Na2LiAsSe4 (I-4) | GGA-PBEsol | calculated Eg^dir 0.835 eV
Cu2CdGeSeTe3 (Cm), +1.5% biaxial strain in the (001) plane | HSE03+SOC | calculated Eg^dir 0.331 eV